| Formula | Space group | Theory | Remark | Formation enthalpy [eV atom⁻¹] |
|---|---|---|---|---|
| Cd$_6$ZnS$_2$Se$_5$ | R3m, No. 160 | PET-OMat-S (machine-learned potential) | - | -0.63 |
| Hf$_3$Ir$_5$ | Pbam, No. 55 | r2SCAN+rVV10 | doubtful: it includes the strain energy of another functional's geometry | -0.98 |